Computed values

Within DFT (r2SCAN), Lu$_{27}$In$_{7}$ZrN$_{35}$ (P3) is found to have a formation enthalpy of -1.6 eV per atom.
Within DFT (r2SCAN), Sc4Se2S (Cmmm) is found to have a formation enthalpy of -1.6 eV per atom.
Within hybrid DFT (HSE06), Al$_{2}$Te$_{2}$Se (Cmc2$_{1}$) (carriers: electrons) is found to have a smallest HSE06 direct gap between the first and second conduction bands near the band edge (up to 5 eV) of 0.00 eV.
The (10-1) surface of Ni8Cr2O11 (P-1) was studied in r²SCAN+U, where its surface energy σ equals 2.2 J/m².
Rb$_{2}$BaO$_{2}$ (P-3m1) was studied in r²SCAN+rVV10, where its bulk modulus equals 23 GPa.
Within DFT (r2SCAN), a (001) slab of NaTi$_{2}$Ta$_{4}$Bi$_{2}$ (I4/mmm) is found to have a surface energy σ of 0.4 J/m².
LiSr$_{4}$BiTe$_{3}$ (Pbcm) was studied in r²SCAN+rVV10, where its magnetic moment equals 0.0 μB per atom.
Within DFT (r2SCAN), Ba$_{2}$Ta$_{2}$O$_{7}$ (Cmcm) is found to have an atomic volume of 15 Å3/atom.
The (001) surface of LuScSb2 (I41/amd) was studied in r²SCAN+rVV10, where its surface energy σ equals 0.8 J/m².
Within DFT (r2SCAN), a (0001) slab of Ba$_{5}$W$_{4}$O$_{15}$ (R-3m) (remark: on (0001), next to O and W) is found to have an energy barrier for H$_{2}$ dissociation from the molecularly adsorbed state (r²SCAN) of 2.31 eV, a H$_{2}$ dissociation barrier starting from the gas-phase molecule at the r2SCAN level of 2.25 eV, a r2SCAN energy of H$_{2}$ fragments coadsorbed on neighboring sites of 1.71 eV and a transition-state energy E$_{TS}$ for dissociative adsorption of H$_{2}$ (r²SCAN) of 2.25 eV.
chalcopyrite copper aluminum disulfide (I-42d) was studied in r²SCANh, where its magnetic moment equals 0.0 μB per atom.
Within DFT (r2SCAN), cubic magnesium hexafluorozirconate is found to have a magnetic moment of 0.0 μB per atom.